{"compound": "PtSi", "space_group": "#194", "method": "DFT-PBEsol", "DOS within ~0.2 eV of EF [states/eV per atom]": 0.349, "⟨vF⟩ [10⁵ m/s]": 8.861, "G_VRH [GPa]": 57.90, "isotropic Young's modulus in the Voigt–Reuss–Hill (VRH) scheme [GPa]": 158.4, "stiffness matrix element C11 [GPa]": 245.4, "stiffness matrix element C12 [GPa]": 190.8}